Simulation summary

Task: estimate the revTPSS result for Mg2Al in Pnma.
Answer: volume per atom 20 Å³ per atom

Q: What does MS1 give for tetragonal Ba1 Co1 Sn3 in No. 107?
A: The mean density of states in a window of roughly ±0.2 eV centred on E$_{F}$ is 0.488 states/eV per atom.

Q: What does PBEsol give for tetragonal Co1 Pt7 in No. 139 (under biaxial strain of +0.8% in the (001) plane)?
A: The mean density of states in a window of roughly ±0.2 eV centred on E$_{F}$ is 1.393 states/eV per atom, the spin polarization near the Fermi level is -23.60 %, the max. atomic spin moment m$_{s}$ is 2.031 Bohr magnetons, the E$_{strained}$ − E$_{unstrained}$ is 1.855 meV/atom and the average of the two in-plane principal stresses (tension taken as positive) is 2.615 GPa.

Q: What does HSE06+BSE give for r-BN in R3m (+3% shear strain between [1-100] and [11-20])?
A: The binding energy of the first direct exciton is 0.854 eV, the optical gap (lowest bright exciton) is 5.158 eV and the n at 589 nm including e–h interaction is 2.201.
In experiments on unstrained BN (cubic (zincblende), F-43m), the refractive index is 2.117 (at 589 nm, 300 K). In experiments on unstrained BN (hexagonal, P63/mmc), the exciton binding energy is 130 meV.

Q: What does HSE06 give for TaNbPt14 in P-1?
A: The volume per atom is 15 Å³ per atom.

Task: estimate the DD-r²SCANH result for rhombohedral Al1 Cl1 S1 in No. 160 ([11$\bar{2}$0] axis strained by +1.6%, remaining dimensions unchanged).
Answer: lowest photon energy hν with α ≥ 10 μm⁻¹ 7.423 eV, reflectivity R(λ = 589 nm) 8.936 %, real part of the complex refractive index at 589 nm 1.853, 589 nm extinction coefficient 0.000, real part of the complex refractive index at 193 nm 2.270 and 193 nm extinction coefficient 0.008

Task: estimate the HSE06+D3 result for triclinic O11 Sc2 Si4 in No. 2.
Answer: volume per atom 15 Å³ per atom

Q: What does MS-PBEl give for monoclinic Co1 Ge8 Ir1 Pd2 in No. 5 (under an applied pressure of 3 GPa)?
A: The mean density of states in a window of roughly ±0.4 eV centred on E$_{F}$ is 0.296 states/eV per atom.

Task: estimate the PBEsol result for monoclinic Al1 Cl4 Ga1 Hg2 in No. 8.
Answer: formation enthalpy -0.9 eV atom⁻¹

Task: estimate the PBEsol result for tetragonal Ba2 Ge1 Pt4 Sb3 in No. 115 (biaxially strained by +2.4% in the (110) plane, cell otherwise fixed) (remark: doubtful).
Answer: mean density of states in a window of roughly ±0.2 eV centred on E$_{F}$ 0.595 states/eV per atom

Q: What does PBEsol give for orthorhombic Fe3 O4 in No. 63 (under an applied pressure of 10 GPa) (remark: not the ground state)?
A: The net magnetization is 1.2 μ_B/atom.
Experiment gives Fe3 O4 (Fd-3m) at ambient pressure a saturation moment per atom of 0.6 μB (0 K).

Q: What does MS1 give for cubic Ba1 Hf2 O6 Sr1 in No. 225?
A: The m$_{e}$* is 0.48 m_e.

Task: estimate the HSE06 result for monoclinic C4 Mo1 Ti2 W1 in No. 12.
Answer: theoretical band gap 0.0 eV

Task: estimate the PET-OMat-S (machine-learned potential) result for tetragonal Fe3 Ir4 V1 in No. 139 (remark: not the ground state; doubtful: it relaxed to a cell whose proportions differ from the given one's by over 8%).
Answer: elastic tensor component C$_{44}$ 164.5 GPa, Hill-averaged Poisson ratio 0.173, polycrystalline longitudinal sound velocity 4.617 km/s, speed of sound (shear waves, polycrystal) 2.903 km/s and Debye temperature from elastic constants 402.4 K

Task: estimate the PBE result for cubic B1 Fe2 Ta4 in No. 227.
Answer: max. atomic spin moment m$_{s}$ 1.310 Bohr magnetons

Q: What does PBEsol give for tetragonal Au1 Br6 Cu1 K2 in No. 139 (remark: doubtful: the result may have an error that comes from the set-up or the analysis)?
A: The reflectivity R(λ = 589 nm) is 21.25 %.

Task: estimate the SevenNet-0 (machine-learned potential) result for rhombohedral B3 Mo1 in No. 166.
Answer: volume per atom 9 Å³ per atom

Task: estimate the r²SCAN+rVV10 result for orthorhombic Au2 Co3 Mn2 N1 Ni1 in No. 42 (under biaxial strain of -1.5% in the (001) plane).
Answer: net magnetization 1.4 μ_B/atom

Task: estimate the PBEsol result for rhombohedral As3 In7 P2 Sb2 in No. 160.
Answer: volume per atom 29 Å³ per atom

Q: What does PET-OMat-S (machine-learned potential) give for orthorhombic Cd2 Cu1 Ga1 Se4 in No. 31?
A: The volume per atom is 26 Å³ per atom.

Q: What does LDA give for C6H2B2Cl2O4 in P-1 (at 4 GPa)?
A: The m$_{e}$* is 1.28 m_e.

Task: estimate the rev-vdW-DF2 result for Bi4Sc4Se8TeS3 in Pm.
Answer: m$_{e}$* 0.32 m_e

Q: What does MS-PBEl give for orthorhombic Au1 Fe8 in No. 71 (antiferromagnetic order between adjacent (001) planes) (remark: doubtful: it includes the strain energy of another functional's geometry)?
A: The relative energy vs. the run started from ferromagnetic order is 218.1 meV per Fe atom.

Q: What does HLE17 give for tetragonal Ge2 Mn2 U1 in No. 139 (under biaxial strain of +3.6% in the (001) plane)?
A: The mean density of states in a window of roughly ±0.2 eV centred on E$_{F}$ is 0.632 states/eV per atom, the spin polarization near the Fermi level is -32.41 % and the max. atomic spin moment m$_{s}$ is 3.638 Bohr magnetons.